Simulation summary

Calculations on a Zn atom (bonded to 4 O; 3.95 Å from the defect) at an O vacancy (charge 0; the missing O was bonded to 2 In, 1 Ga and 1 Zn; nearest metals Ga at 1.5 Å, Zn at 1.8 Å, In at 2.0 Å, In at 2.5 Å and Zn at 3.3 Å) in amorphous InGaZnO4 (cooled at 3 K/ps) with r²SCAN (remark: such values missed their lab check; a learned potential made the glass) yield a QCC C_Q for Zn-67 of -16.7 MHz and an asymmetry ηQ of the quadrupole coupling tensor of 0.24.